## Lu(CO3)(OH) in P212121, no. 19
r2SCAN results
average QTAIM atomic volume of Lu: 11.6 Å³
average QTAIM atomic volume of H: 2.4 Å³
average QTAIM atomic volume of C: 2.8 Å³
average QTAIM atomic volume of O: 13.2 Å³

## ZrW2 in Fd-3m, no. 227
r2SCAN results
average QTAIM atomic volume of Zr: 14.3 Å³
average QTAIM atomic volume of W: 20.6 Å³

## La3Hf2N6 in I4/mmm
r2SCAN results
average QTAIM atomic volume of La: 19.8 Å³
average QTAIM atomic volume of Hf: 11.4 Å³
average QTAIM atomic volume of N: 15.7 Å³

## ScZr3F15 in R-3c, no. 167
r2SCAN results
average QTAIM atomic volume of Sc: 8.2 Å³
average QTAIM atomic volume of Zr: 9.2 Å³
average QTAIM atomic volume of F: 13.1 Å³

## Pd13S2 in P-1
r2SCAN results
average QTAIM atomic volume of Pd: 15.9 Å³
average QTAIM atomic volume of S: 11.8 Å³

## CaCuScTe3 in Pnma
r2SCAN+rVV10 results
average QTAIM atomic volume of Ca: 15.0 Å³
average QTAIM atomic volume of Cu: 15.3 Å³
average QTAIM atomic volume of Sc: 11.8 Å³
average QTAIM atomic volume of Te: 38.5 Å³

## Zr8Bi2S in C2/m, no. 12
r2SCAN results
average QTAIM atomic volume of Zr: 20.8 Å³
average QTAIM atomic volume of Bi: 32.0 Å³
average QTAIM atomic volume of S: 22.4 Å³

## AgGa2Al5 in I4/mmm, no. 139
r2SCAN results
average QTAIM atomic volume of Ag: 20.2 Å³
average QTAIM atomic volume of Ga: 19.3 Å³
average QTAIM atomic volume of Al: 14.4 Å³

## CaLa8S12 in Cc, no. 9
r2SCAN results
average QTAIM atomic volume of Ca: 13.7 Å³
average QTAIM atomic volume of La: 20.8 Å³
average QTAIM atomic volume of S: 26.8 Å³

## K2CuCrSe4 in Fddd, no. 70
r2SCAN+rVV10 results
average QTAIM atomic volume of K: 21.4 Å³
average QTAIM atomic volume of Cu: 14.4 Å³
average QTAIM atomic volume of Cr: 11.2 Å³
average QTAIM atomic volume of Se: 35.4 Å³

## Cm6ZrO12 in R-3
r2SCAN results
mean Bader volume per curium atom: 16.7 Å³
average QTAIM atomic volume of Zr: 10.4 Å³
average QTAIM atomic volume of O: 14.0 Å³

## AlP3N3HBr4Cl6 in P-1, no. 2
r2SCAN+rVV10 results
average QTAIM atomic volume of Al: 5.3 Å³
average QTAIM atomic volume of P: 4.5 Å³
average QTAIM atomic volume of N: 17.8 Å³
average QTAIM atomic volume of H: 2.8 Å³
average QTAIM atomic volume of Br: 42.4 Å³
average QTAIM atomic volume of Cl: 31.5 Å³